Calculated properties

r²SCAN gives Zn3MoO5 (space group P3) a density of 5.76 g/cm3, an E_hull (compound itself excluded from the hull) of 60 meV/atom, a cohesive energy of 4.44 eV/atom and an electronic density of states at the Fermi level N(E_F) of 0.05 per eV per atom.
r²SCAN predicts that FeCuC (space group P-1) has a density of 6.58 g/cm3, an E_hull (compound itself excluded from the hull) of 47 meV/atom, a cohesive energy of 5.34 eV/atom and an electronic density of states at the Fermi level N(E_F) of 0.38 per eV per atom.